We ran r²SCAN on ordered PbSe1.25S0.75 [Cm] and found that its mass density is 6.404 g/cm³, its nearest-neighbor distance averaged over all atoms is 2.748 angstrom, its lattice parameter a is 13.58 angstrom, its b lattice parameter is 7.748 angstrom, its lattice constant c is 7.963 angstrom and its conventional unit cell angle β is 125.2 degrees. When HfPtPd2 [I4/mmm] is calculated with r²SCAN, the atomic volume is 16.0 Å³ per atom. When Ba2AuO2Br [R-3m] is calculated with PBEsol, the second-order elastic constant C33 is 65.34 GPa, the second-order elastic constant C44 is 11.98 GPa, the Poisson's ratio (Hill) is 0.362, the polycrystalline longitudinal sound velocity is 3.224 km s⁻¹, the polycrystalline shear wave velocity is 1.500 km s⁻¹ and the Debye temperature from elastic constants is 169.4 K. When Zn7S2Se2Te3 [R3m] is calculated with PBEsol, the second-order elastic constant C13 is 35.51 GPa, the second-order elastic constant C33 is 112.3 GPa, the second-order elastic constant C44 is 23.42 GPa, the Poisson's ratio (Hill) is 0.302, the polycrystalline longitudinal sound velocity is 4.247 km s⁻¹ and the polycrystalline shear wave velocity is 2.263 km s⁻¹. We ran PBEsol on MgZr3As [Pm-3m] and found that its atomic volume is 24.9 Å³ per atom. We ran PBEsol on CuAuIn4 [P4/mmm] and found that its wavenumber of the lowest-lying optical phonon at the Brillouin zone centre (negative if imaginary) is 67.19 1/cm, its ρph(300 K) in the ab plane is 6.626 μΩ·cm, its ρph(300 K) along c is 6.925 μΩ·cm, its λ is 0.331 and its electron mean free path (EMFP) at 300 K is 17.20 nm. When LuNi2B2C [I4/mmm] is calculated with PBEsol, the atomic volume is 10.3 Å³ per atom. When YScAl2N4 [P2/m] is calculated with PBEsol, the polycrystalline shear wave velocity is 5.170 km s⁻¹ and the Debye temperature from elastic constants is 779.4 K.